## amorphous InGaZnO4 with a low mass density of 5.24 g cm⁻³, Zn atom (bonded to 4 O; 3.01 Å from the defect) at interstitial H (charge -1; as H on metal; nearest metals In at 1.7 Å, Ga at 2.7 Å, Zn at 3.0 Å, Zn at 3.3 Å and Ga at 3.5 Å)
LAK on r²SCAN geometries results
remark: such values missed their lab check; a learned potential made the glass; usually not the lowest form at this charge
⁶⁷Zn NMR quadrupolar coupling parameter C_Q: -22.7 MHz